Computed values

compound, symmetry, system, functional, result
MgY2Sc intermetallic, #123, "(110) surface plane, 9.9 Å film", DFT-r2SCAN, surface formation energy 1.02 J/m2
LaRuCo2 intermetallic, #160, "(11-20) surface plane, 6.2 Å film", DFT-r2SCAN, WF 3.54 eV